DFT results

* HfAl$_2$Ge [I4/mmm, No. 139]: r2SCAN+rVV10 bulk modulus K 120 GPa
* Cs2Mn3S4 [Ibam]: r2SCAN+U bulk modulus K 28 GPa